We ran r2SCAN+SOC on a neutral Hf-on-Cu antisite defect (Hf_Cu) in AlCu4Hf [F-43m] (supercell size: 48 atoms) and found that its electronic density of states near the Fermi level (within about 0.4 eV) is 0.439 states/eV per atom. When a neutral Zn vacancy (V_Zn) (next to 3 Se and 1 Te) in Cd4Se5TeZn2 [Cm] (supercell size: 36 atoms) is calculated with MS0 (remark: doubtful: the moment doesn't fit the electron count, so bands are partly filled on this k-mesh), the calculated largest energy gap near the Fermi level is 1.107 eV and the calculated gap between the highest occupied and lowest unoccupied levels is 0.000 eV. When a Co dopant on a Rh site (Co_Rh) in AuPt9Rh2 [P4/mmm] (substitution level 1/4) is calculated with DFT-PBEsol, the electronic density of states near the Fermi level (within about 0.4 eV) is 1.449 states/eV per atom, the spin polarization ratio near the Fermi energy is -6.82 %, the net spin magnetic moment per cell is 2.675 μ_B and the maximum atom-resolved spin moment is 2.040 μ_B. When the (0 1 0) AsLiSr surface [Pnma] (thickness t = 11.2 Å) is calculated with DFT (LDA) (remark: doubtful: it includes the strain energy of another functional's geometry), the surface formation energy is 0.83 J/m2.